With r2SCAN-L, we obtain for NbWNi2Ge2 in Pmn21 (remark: doubtful: it includes the strain energy of another functional's geometry) an energy of formation of -0.23 eV per atom.

With PBEsol, we obtain for tetragonal Ni2Si2Zr in I4/mmm an energy of formation of -0.90 eV per atom.

Calculations on rhombohedral B2Ga2InP5 in R3m with r²SCAN yield an energy of formation of -0.14 eV per atom.

Calculations on CoInAgCu2 in Cmcm with r²SCAN yield an energy of formation of 0.11 eV per atom.

With SevenNet-l3i5 (machine-learned potential), we obtain for IrNi3B2 in C2/m (remark: doubtful: it relaxed to a cell whose proportions differ from the given one's by over 8%) an energy of formation of -0.24 eV per atom.

Calculations on CsRbPdH4 in I-4m2 with PBEsol yield an energy of formation of -0.31 eV per atom.

Calculations on tetragonal Cu4Ni4Rh in I4/mmm with PBEsol yield an energy of formation of 0.05 eV per atom.

With LDA, we obtain for monoclinic As4Bi3SbSe4 in Cm (remark: doubtful: it includes the strain energy of another functional's geometry) an energy of formation of -0.11 eV per atom.

With PET-OMAD-S (machine-learned potential), we obtain for rhombohedral GeS in R3m an energy of formation of -0.29 eV per atom. Experimentally, GeS (orthorhombic, Pnma) has a formation enthalpy of -69 kJ/mol.

Calculations on a sheet of Sn2Se3Te in Pmn21 (1 layer) with HSE06+D3(BJ) yield an energy of formation of -0.21 eV per atom.

Calculations on monoclinic N8SiSn5 in Pm with MACE-MPA-0 (machine-learned potential) yield an energy of formation of 0.06 eV per atom.

Calculations on Rb2MgCdF6 in Fm-3m with SevenNet-l3i5 (machine-learned potential) yield an energy of formation of -2.90 eV per atom.